Crystal, System, Method, Remark, ⁵⁵Mn quadrupole coupling constant C_Q [MHz]
hexagonal GaN, "manganese–zinc complex (MnGa–ZnGa), charge -1, spin 2, about Cs symmetry, nucleus: Mn with 4 N at 1.89 to 2.01 Å, part of the defect and with the most spin", r2SCAN on HSE06 geometries, "not checked against measurements; the sign means little, as η is near 1", 38.4